First-principles data

Measurements on Ni2Al3 (P-3m1) find a formation enthalpy of -67.5 kcal/mol (298 K).
Q: What does DFT (LDA) give for Ni2Al3 [I4/mmm] (remark: doubtful: it includes the strain energy of another functional's geometry)?
A: The formation energy from the elements is -0.5 eV/atom.